crystal  symmetry  system  functional  remark  result
first transition state (TS1) for breaking the Si-N bond of the Si3N4 model cluster Si(NH$_{2}$)$_{3}$-NHSiH$_{3}$ with OH⁻(aq)  -  3 further explicit waters, etchant at 1 mol/L, associative path; at this point: Si-O forms  ωB97M-V/SMD//B3LYP-D4  -  Wiberg bond index of the Si–N bond to the leaving group 0.73; IAO charge on the central Si atom 1.71 e; leaving-nitrogen IAO charge -1.18 e; Si-O Wiberg bond order (forming bond) 0.17
Al  Fm$\bar{3}$m  freestanding (100) thin film (t = 2.99 nm), at 300 K, for charge transport in the [011] direction in a slab of 15 atomic planes  PBEsol on rescaled r2SCAN geometries  not checked against measurements  G$_{ball}$/W 52.5 G₀/nm; Sharvin conductance per unit area 1.35 ×10¹⁵ S/m²; Sharvin conductance per unit area relative to the bulk value 0.927; ratio of electrical conductivity to that of the bulk for a common constant relaxation time 0.866
O vacancy in a stack of orthorhombic Hf0.5Zr0.5O2 between W(001) electrodes with 6.0 more O per nm²  -  8.9 Å from the surface atomic plane of the electrode at interface 2, on an orthorhombic Hf$_{0.5}$Zr$_{0.5}$O$_{2}$ site coordinated to 2 Hf and 1 Zr, areal concentration 7.5×10¹³ cm⁻²  LAK  one site in one model  electrons donated by the defect to the electrode (Bader) 0.85
pristine Ru(0001)  -  (cyclopentadienyl)tris(dimethylamido)hafnium adsorbed on a full inhibitor layer of CF3COOH (bound by CF3COOH → C2O2F3* + ½ H2; 6.3 per nm²), supercell area of 1.57 nm²  rev-vdW-DF2//r2SCAN+rVV10  not checked against measurements; the adsorbed precursor is ionized, so this holds only at about one per cell  molecular adsorption energy (negative if bound) -0.77 eV